First-principles data

crystal  symmetry  functional  formation energy [eV per atom]
CuAgCdSiTe4  No. 82  PET-OMat-S (machine-learned potential)  -0.18
Ta7Pt  No. 139  r²SCAN  -0.21
CsRb2InBr4  No. 10  PET-MAD-S 1.6 (machine-learned potential)  -1.76
scheelite-type scandium orthovanadate  No. 88  GGA-PBEsol  -2.95